Simulation summary

ScCrC2 (P63/mmc), compare: elements by RPBE => bandgap computed using the RPBE functional 0.00 eV
NaMg2PdPt2 (P4/mmm), compare: mixture by RPBE => bandgap computed using the RPBE functional 0.00 eV
RhTe (rhodium monotelluride) (P63/mmc), compare: structure by RPBE => bandgap computed using the RPBE functional 0.00 eV
BiSbTe (P3m1), compare: elements by RPBE => bandgap computed using the RPBE functional 0.00 eV
LiBF4 (lithium fluoroborate) (I41/amd), compare: structure by RPBE => bandgap computed using the RPBE functional 7.92 eV
SrIn3 (I4/mcm), compare: mixture by RPBE => bandgap computed using the RPBE functional 0.00 eV
NiSi4 (P-3m1), compare: mixture by RPBE => bandgap computed using the RPBE functional 0.00 eV
Li8Ca3MgF16 (P4/nmm), compare: mixture by RPBE => bandgap computed using the RPBE functional 6.89 eV
Li8AlN (P3m1), compare: mixture by RPBE => bandgap computed using the RPBE functional 0.00 eV